Simulation summary

Measurements on WO2 (P21/c) find a formation enthalpy of -570 kJ/mol, or -1.97 eV/atom (298 K). Calculations on rutile-type tungsten dioxide with DFT (LDA) (remark: doubtful: it includes the strain energy of another functional's geometry) yield a formation energy of -2.26 eV/atom.

With DFT-PBE, we obtain for HgCdS2 (P3m1) a formation energy of -0.38 eV/atom.

With DFT-r2SCAN, we obtain for NbSi5C6 (P3m1) (remark: doubtful: it includes the strain energy of another functional's geometry) a formation energy of -0.19 eV/atom.

With DFT-PBE, we obtain for InScYN3 (P3m1) (remark: doubtful: it includes the strain energy of another functional's geometry) a formation energy of -1.06 eV/atom.

Calculations on NbNi3Li2O8 (P6_3mc) with PBE+U yield a formation energy of -1.80 eV/atom.

With DFT-r2SCAN, we obtain for TiZrSr2O6 (Pmm2) a formation energy of -3.49 eV/atom.

With DFT-PBE, we obtain for SnGe3Si2N8 (Pm) (remark: doubtful) a formation energy of -0.26 eV/atom.

Calculations on PbMgLa2 (P6_3/mmc) with DFT-PBE (remark: doubtful: it includes the strain energy of another functional's geometry) yield a formation energy of -0.19 eV/atom.

With DFT (LDA), we obtain for CdHgSTe (P3m1) a formation energy of -0.33 eV/atom.

Calculations on NiPtCoRu (Pmmm) with SevenNet-l3i5 (machine-learned potential) yield a formation energy of 0.06 eV/atom.

Calculations on ZnCd3S4 (Cm) (P1 order with 46% unlike pairs) with DFT-PBEsol yield a formation energy of -0.66 eV/atom.

With DFT-PBE, we obtain for Ga2NP (P3m1) a formation energy of -0.17 eV/atom.

Calculations on Pt7Cu (Fm-3m) with DFT-PBE (remark: doubtful: it includes the strain energy of another functional's geometry) yield a formation energy of -0.05 eV/atom.

Calculations on HfSi3O8 (Pmm2) with DFT-PBE yield a formation energy of -2.62 eV/atom.

With PBE+U, we obtain for FeMo2V6O18 (C2) a formation energy of -2.24 eV/atom.

Calculations on Ti3HfSi4 (Pmc2_1) with PET-MAD-S 1.6 (machine-learned potential) yield a formation energy of -0.80 eV/atom.

With DFT-PBEsol, we obtain for AlTaHfC (P-3m1) a formation energy of -0.65 eV/atom.

With RPBE, we obtain for HfGeSi2O8 (Immm) a formation energy of -2.28 eV/atom.

With DFT (LDA), we obtain for HgPbSTe (P3m1) a formation energy of -0.25 eV/atom.

Calculations on PtCo3GeSi3 (R3) with DFT (LDA) (remark: doubtful: it includes the strain energy of another functional's geometry) yield a formation energy of -0.50 eV/atom.

Calculations on NbHfSi2O8 (I-4) with SevenNet-0 (machine-learned potential) yield a formation energy of -2.82 eV/atom.

Calculations on AuLi2Cl3 (P-3m1) with SevenNet-l3i5 (machine-learned potential) yield a formation energy of -1.14 eV/atom.

Calculations on TiSi3O8 (P3m1) with SevenNet-l3i5+D3(BJ) (machine-learned potential) yield a formation energy of -2.79 eV/atom.

With PBE+D3(BJ), we obtain for WMoS2Se2 (P-6m2) a formation energy of -0.80 eV/atom.

With MACE-MPA-0 (machine-learned potential), we obtain for GaScY2N4 (R3m) a formation energy of -1.29 eV/atom.

Calculations on Zr2CaBaO6 (P4/mmm) with DFT-PBE yield a formation energy of -3.22 eV/atom.

With DFT (LDA), we obtain for CSi2 (Imma) a formation energy of 0.43 eV/atom.

Calculations on InSc6N7 (Immm) with DFT-PBE yield a formation energy of -1.58 eV/atom.

Calculations on W3HfSe8 (P1) with MACE-MPA-0 (machine-learned potential) yield a formation energy of -0.30 eV/atom.

Calculations on WTi3Ge8 (Amm2) with DFT (LDA) (remark: doubtful: it includes the strain energy of another functional's geometry) yield a formation energy of -0.17 eV/atom.

With rev-vdW-DF2, we obtain for GeGa2S4 (R-3m) a formation energy of -0.56 eV/atom.

With rSCAN, we obtain for MoW2ZrN4 (P3m1) (remark: doubtful: it includes the strain energy of another functional's geometry) a formation energy of -0.66 eV/atom.